Simulation summary

Compound; Symmetry; Case; Functional; Remark; Work function Φ [eV]
oP10-FeB4(010) slab; -; 10.5 Å film; DFT-PBE; -; 5.88
loellingite FeAs2(100) slab; -; 15.8 Å film; rev-vdW-DF2; doubtful; 4.87
HfTi2CN2(110) slab; I4/mmm; 4.4 Å film; DFT (r2SCAN); -; 2.59
V4TiSi3(101) slab; I4/mcm; 8.5 Å film; DFT (LDA); -; 4.55
BiSnSbTe4; -; iodine incorporated on the tellurium sublattice (next to 3 Bi and 3 Sn) in a sheet, 1 in 16; DFT-PBE; -; 4.11
SnNiAuIn(11-20) slab; P3m1; 8.4 Å film; DFT-PBE; -; 4.34
ordered Hf0.5Zr0.5Si(010) slab; Pmc2_1; 5.3 Å film; DFT-PBE; -; 3.98
CaF2-type Al2Pt(110) slab; -; 8.3 Å film; DFT (r2SCAN); -; 4.52